Simulation summary

r2SCAN+rVV10 predicts that a Si dangling bond (backed by two O and one Ge) near the interface of SiO2 on Ge(001) (1.1 Å into the amorphous SiO2 from interface 2, total charge 0, reaction: Si• + H2 → Si-H + H) (remark: one path at one site in one model; the bonds that change differ from those named; an end point may not be fully relaxed; the same calculation in HSE06 missed its lab check) has a total-energy change from separated reactants to separated products of 0.87 eV. HSE06 hybrid DFT gives an As dangling bond (backed by three Ga) near the interface of HfO₂ on GaAs(110) (1.2 Å into the GaAs from interface 2, the lower (110) face of GaAs against HfO2, total charge 0, reaction: As• + H2 → As-H + H) (remark: one path at one site in one model; the dangling bond's spin starts on another atom; not checked against measurements) a total-energy change from separated reactants to separated products of 1.53 eV. HISS gives a threefold-coordinated Si atom (Si_3≡Si•) near the interface of HfO₂/SiO₂ on Si(001) (0.6 Å into the Si from interface 4, the lower (001) face of Si against SiO2, total charge 0, reaction: Si• + HF → Si-F + H) (remark: one path at one site in one model; not checked against measurements) a total-energy change from separated reactants to separated products of 0.49 eV. r2SCAN meta-GGA predicts that a silicon dangling bond back-bonded to one oxygen and two germanium atoms near the interface of HfO₂/SiO₂ on Si₀.₇₅Ge₀.₂₅(001) biaxially strained to match silicon (0.4 Å into the Si0.75Ge0.25 from interface 4, the lower (001) face of Si0.75Ge0.25 against SiO2, total charge 0, reaction: Si• + HF → Si-F + H) (remark: one path at one site in one model; an end point may not be fully relaxed; not checked against measurements) has a total-energy change from separated reactants to separated products of -0.36 eV. LC-ωPBE predicts that a Si₂Ge≡Ge• centre near the SiO₂/relaxed Si₀.₂₅Ge₀.₇₅(001) interface (1.4 Å into the Si0.25Ge0.75 from interface 1, total charge 0, reaction: Ge• + HF → Ge-F + H) (remark: one path at one site in one model; not checked against measurements) has a total-energy change from separated reactants to separated products of 1.17 eV. RPBE gives a threefold-coordinated Ga with a dangling bond, bonded to two Sb and one O, near the interface of Al₂O₃ on the Ga-terminated GaSb(001) surface (0.2 Å into the GaSb from interface 1, the upper cation-terminated (001) face of GaSb against Al2O3, total charge 0, reaction: Ga• + HF → Ga-F + H) (remark: one path at one site in one model; an end point may not be fully relaxed; not checked against measurements) a total-energy change from separated reactants to separated products of 1.35 eV. HISS predicts that a near-interface N dangling bond back-bonded to two Si for Si₂N₂O on Si(001) (3.2 Å into the amorphous Si2N2O from interface 2, total charge 0, reaction: N• + H2 → N-H + H) (remark: one path at one site in one model; not checked against measurements) has a total-energy change from separated reactants to separated products of -0.69 eV.